Crystal  Space group  Method  Energy of formation [eV/atom]  expt.
Cs2SiICl3  #62  r2SCAN+rVV10  -1.6  -
In5YAs6  #8  DFT-r2SCAN  -0.5  -
Sm3LiSiSe3S4  #173  DFT-HSE06  -1.8  -
TaCsO3  #148  DFT-HSE06  -2.7  -
Bi  C2/m  r2SCAN+rVV10  0.1  -
BiLiS2  #166  DFT-r2SCAN  -0.8  -
Pt6YLu  #225  DFT-r2SCAN  -1.1  -
Cr4MgCu2S8  #166  DFT-r2SCAN  -1.0  -
ZnSeO3  #62  r2SCAN+rVV10  -1.2  ZnSeO3 (phase not stated): formation enthalpy = -155.9 kcal/mol (298 K)
MoTiNa2O6  #146  DFT-r2SCAN  -2.5  -
ZnMg2O3  #139  DFT-r2SCAN  -2.5  -
Mn4CrSiB2  #140  DFT-r2SCAN  -0.3  -
SrLu3AlSiO9  P21/c  DFT-r2SCAN  -3.5  -
anti-ThCr2Si2-type BiGd2O2  -  DFT-r2SCAN  -2.9  -
ZnAlAsSe  Pmm2  DFT-r2SCAN  -0.7  -
CuScGe  #216  DFT-r2SCAN  -0.6  -
AlTi4SiN2  #187  DFT-r2SCAN  -1.3  -
HgBeGeSiAs4  #82  HSEsol  -0.1  -
SnTe3O8  #206  HSEsol  -1.2  formation enthalpy = -1613.7 kJ/mol (cubic, 296 K, Knudsen effusion mass spectrometry)
HfLu2O5  #63  DFT-r2SCAN  -3.8  -
NbAs2  #12  DFT-r2SCAN  -0.6  -
HNO3  #8  r2SCAN+rVV10  -0.5  -
CuNaGe2Te3  #186  HSEsol  -0.3  -
Zn2Si5O12  #4  DFT-r2SCAN  -2.7  -